Simulation summary

crystal	space group	case	functional	remark	result
LaYBC2	No. 107	B_C (q = 0) (site 2 of 2), 25-atom cell	HSE06	-	D(E) averaged from about 0.4 eV below to about 0.4 eV above EF 0.232 states/eV per atom
MnGaSi	No. 139	-	r²SCAN+rVV10	-	D(E) averaged from about 0.4 eV below to about 0.4 eV above EF 0.517 states/eV per atom
AlB2-type TiB2	-	In_Ti, 1 in 8	vdW-DF-cx	-	D(E) averaged from about 0.4 eV below to about 0.4 eV above EF 0.163 states/eV per atom
Bi2Te3-type In2Te3	R-3m	-	rVV10	-	D(E) averaged from about 0.4 eV below to about 0.4 eV above EF 0.394 states/eV per atom
UAuCu4	No. 216	Cu_U (q = 0), 24-atom cell	HISS	not the ground state	D(E) averaged from about 0.4 eV below to about 0.4 eV above EF 0.348 states/eV per atom; spin polarization P close to the Fermi level 7.09 %; total magnetic moment per cell 7.167 μB; maximum site-projected spin moment 1.982 μB
Cr	Pm-3n	Mg substituting for Cr (12-fold site), 12.5% Mg	r2SCAN	-	D(E) averaged from about 0.4 eV below to about 0.4 eV above EF 0.710 states/eV per atom
FeSc2SiGe	No. 44	-	r2SCAN	-	D(E) averaged from about 0.4 eV below to about 0.4 eV above EF 0.614 states/eV per atom; excess enthalpy over a mechanical mixture of Immm FeSc2Si2 and Immm FeSc2Ge2 32.56 meV/atom
Mg2AuGa2	No. 12	Al_Mg (9-fold site), 1 in 12	HSE06	-	D(E) averaged from about 0.4 eV below to about 0.4 eV above EF 0.262 states/eV per atom
NpPd2Si2	No. 139	-	HISS	not the ground state	D(E) averaged from about 0.4 eV below to about 0.4 eV above EF 0.428 states/eV per atom; spin polarization P close to the Fermi level -10.93 %; maximum site-projected spin moment 3.773 μB
Ni2In2Bi	P3m1	neutral Ni interstitial, 30-atom cell	r2SCAN	-	D(E) averaged from about 0.4 eV below to about 0.4 eV above EF 0.465 states/eV per atom
Ni2In3	No. 164	Na_Ni, 1 in 12	r²SCAN+rVV10	-	D(E) averaged from about 0.4 eV below to about 0.4 eV above EF 0.332 states/eV per atom
keithconnite (Pd20Te7)	-	-	r²SCAN+SOC	-	D(E) averaged from about 0.4 eV below to about 0.4 eV above EF 0.435 states/eV per atom